DFT results

Compound; Symmetry; System; Theory; Minimum over k of Ec(k) − Ev(k) in r2SCAN-based G0W0 [eV]; Lowest direct bandgap relative to the fundamental bandgap (one-shot GW from r2SCAN) [eV]
RbTa(PO4)2; #15; start: r²SCAN; G₀W₀@r2SCAN; 6.64; 0.04
BaCa3Zr4O12; R3; -; G₀W₀@r2SCAN; 6.27; 0.00